First-principles data

PBE run on VSiC2 (P3m1), neutral Si vacancy defect (site 2 of 2), supercell of 32 atoms (remark: doubtful: the average over energy may be far from the value at the Fermi level itself, and can even change the other way) finished: DOS near EF (about ±0.4 eV) = 0.467 states/eV per atom
PBE run on Hf3Ti2N5 (C2/m), C substituting for N (site 1 of 3), 1 in every 15 substituted finished: DOS near EF (about ±0.4 eV) = 0.370 states/eV per atom
rSCAN run on β-elemental tin (I4_1/amd) finished: DOS near EF (about ±0.4 eV) = 0.430 states/eV per atom
RPBE run on Pt2Pd4Si3 (Amm2) (remark: doubtful) finished: DOS near EF (about ±0.4 eV) = 0.207 states/eV per atom